Computed values

Crystal, Symmetry, Functional, Remark, Result
Ag3Co, I4/mmm, DFT (PBEsol), "not the ground state; doubtful: differences from other cells or methods may come from unequal k-meshes, smearings or other settings", wavenumber of the lowest-lying optical phonon at the Brillouin zone centre (negative if imaginary) 121.6 cm⁻¹
O3SZn4, I-42m, DFT (r2SCAN), -, wavenumber of the lowest-lying optical phonon at the Brillouin zone centre (negative if imaginary) 112.9 cm⁻¹; one-third of the trace of the high-frequency dielectric tensor 4.902; orientationally averaged refractive index in the long-wavelength limit 2.214